Simulation summary

When RhSbSe in P213, no. 198 is calculated with AMSET without the carriers' screening of phonons (r2SCAN's bands fitted to HSE06's, with spin-orbit coupling), the hole drift mobility μ computed using AMSET at a carrier density of 10¹⁹ cm⁻³ and 600 K is 113 cm²/(V s).